Computed values

| Formula | System | Method | Remark | log10 of the forward rate per vacant site (s⁻¹) from the gas at a reactant partial pressure of 1 Torr and 25 °C | log10 of the forward rate per vacant site (s⁻¹) from the gas at a reactant partial pressure of 1 Torr and 250 °C | log10 of the forward rate per vacant site (s⁻¹) from the gas at a reactant partial pressure of 1 Torr and 600 °C | log10(k/s⁻¹) for barrier crossing from the adsorbed state at 25 °C | log10(k/s⁻¹) for barrier crossing from the adsorbed state at 250 °C | log10(k/s⁻¹) for barrier crossing from the adsorbed state at 600 °C |
|---|---|---|---|---|---|---|---|---|---|
| α-quartz SiO2(10-10) with 7.6 vicinal silanols per nm² | etch step (*O)3Si(OH) + H2O(g) → (*O)2Si(OH)2 + *OH (H2O breaking the Si-O back bond, with a neighbouring group of the surface as the proton's relay), 1.31 nm² cell | transition-state theory on rev-vdW-DF2//r²SCAN+rVV10 | r2SCAN+rVV10 missed its lab check on barriers | -28.5 | -15.8 | -9.0 | -27.0 | -10.5 | -1.8 |